DFT results

PET-OMat-S (machine-learned potential) gives the (1 1 0) surface plane of Pt4Co3W2 in C2/m (10.3 Å film) an E_surf of 2.57 J/m^2.